Q: What does r2SCAN+SOC give for La2Os4Ga3CuC2 in I4mm?
A: The calculated energy band gap is 0.00 eV.